First-principles data

formula  method  remark  result
a-Al2O3–largely disordered V3Lu interface, with 7 interfacial O atoms per nm²  r²SCAN  a learned potential made the glass  work function of the parted electrode 3.378 eV
a-HfO2–crystalline IrMo interface, with 2 interfacial O atoms per nm²  r²SCAN  a learned potential made the glass  work function of the parted electrode 5.214 eV; unrelaxed work of separation 2.525 J/m²
a-Al2O3–largely disordered AlZn interface, with 4.5 interfacial O atoms per nm²  r²SCAN  a learned potential made the glass  work function of the parted electrode 4.767 eV
crystalline HfTaN2 on amorphous ZrO2 with 4.5 O/nm² between them  r²SCAN  a learned potential made the glass  work function of the parted electrode 6.138 eV
crystalline Ir3Pt on amorphous HfO2 with 4.5 O/nm² between them  r²SCAN  a learned potential made the glass  work function of the parted electrode 6.346 eV; unrelaxed work of separation 1.843 J/m²
a-HfSiO4–crystalline MoNbN2 interface  r²SCAN  a learned potential made the glass  work function of the parted electrode 3.168 eV; unrelaxed work of separation 1.560 J/m²
largely disordered IrLu on amorphous HfO2 with 7 O/nm² between them  r²SCAN  a learned potential made the glass  work function of the parted electrode 3.942 eV
a-Al2O3–largely disordered HfPt interface, with 4.5 interfacial O atoms per nm²  r²SCAN  a learned potential made the glass  work function of the parted electrode 4.254 eV